Simulation summary

Task: estimate the PBEsol result for a P_C center (site 1 of 5) in 15R-SiC (R3m) (1 in 20) (remark: doubtful).
Answer: substitution energy 2.41 eV

Task: estimate the PET-OMAD-S (machine-learned potential) result for an Al_Si center (site 6 of 7) in Ge3Si7 (Cm) (1 in 21).
Answer: substitution energy 0.58 eV